Calculated properties

BiPO4 [P21/m] / DD-r2SCANH with spin-orbit coupling / DD-r2SCANH minimum direct gap minus fundamental gap: 0.13 eV
AgCl6Cs2Mn [P4_2/mnm, no. 136] / GGA-PBE / atomic volume: 29.5 Å³ per atom
B5CSc3 [P-62m, no. 189] / r²SCAN / atomic volume: 9.7 Å³ per atom
BaBiNiO6Ru [R3, no. 146] / r²SCAN / atomic volume: 12.9 Å³ per atom
ClHMgO [P6_3mc, no. 186] / rev-vdW-DF2 / ΔH_f: -1.94 eV per atom [measured: ClHMgO (phase not stated): formation enthalpy -191.2 kcal/mol]
Se4Tl2Zn [Fd-3m, no. 227] / HSE06+D3 / mass per unit volume: 7.43 g/cc
AcF3 [P6_3/mmc, no. 194] / r²SCAN / atomic volume: 15.2 Å³ per atom
Co2H6LiTi [Fm-3m, no. 225] / r²SCAN / ΔH_f: -0.21 eV per atom
K4Cu2Sb3Te8 [P-3m1] / r²SCAN / magnetic moment: 0.00 μ_B/atom
BrCl2PbTl [Cmcm, no. 63] / r2SCAN+rVV10 / calculated E_g^dir: 3.05 eV
CaH2S2 [P-3m1, no. 164] / r2SCAN+rVV10 / ΔH_f: -1.05 eV per atom
LuTaO4 [Cmcm] / GGA-PBE / magnetic moment: 0.00 μ_B/atom
Li4MgSe3 [Imm2] / DD-r2SCANH with spin-orbit coupling / DD-r2SCANH minimum direct gap minus fundamental gap: 0.15 eV
BrCl [Cmcm] / optB86b-vdW / ΔH_f: -0.17 eV per atom
CGe3Sm5 [P6_3/mcm, no. 193] / r²SCAN / ΔH_f: -0.79 eV per atom
F6FeKPd [P4_2/mmc, no. 131] / r2SCAN linear response / energy width of the spin-wave dispersion from a linear-response (LR) calculation: 293 meV / Curie-Weiss temperature from linear response: -427 K / spin-wave velocity (linear response): 33.6 km/s